Calculated properties

PbSnSTe [R3m] was studied in hybrid DFT (HSE06), where its computed E$_g$^dir equals 0.318 eV.
Within PET-OMAD-S (machine-learned potential), the (11-20) surface of CaAl2PbSi [P3m1] (8.7 Å film) is found to have an E$_{surf}$ of 0.68 J m-2.